First-principles data

compound & space group & method & volume [Å³/atom] \\
\hline
Rh$_2$Mo$_3$O$_{12}$ (rhodium molybdenum oxide) & Cmmm, orthorhombic & r²SCAN+U & 11.3 \\
CsCuZn$_2$Al$_2$Te$_6$ & C222$_1$, orthorhombic & HSE06+D3 & 29.4 \\
BiAl₂AsO₆ & P-1, triclinic & r²SCAN0 & 13.7 \\
Rb$_{17}$Na$_6$InAl$_8$F$_{48}$ & Immm, orthorhombic & r2SCAN & 15.0 \\